DFT results

Formula	Symmetry	Method	Mean atomic volume [A^3/atom]
Mg-Al compound Mg$_{4}$Al$_{3}$	P6/mmm	DFT-r2SCAN	19.9
BiSeS$_{5}$	P1	r2SCAN+rVV10	28.4
Ta$_{2}$MoS$_{6}$ (tantalum molybdenum sulfide)	P6$_{3}$/m	r2SCAN+rVV10	18.9
Tb-Pt-Zn compound Tb$_{4}$Pt$_{3}$Zn	Pmm2	DFT-r2SCAN	22.4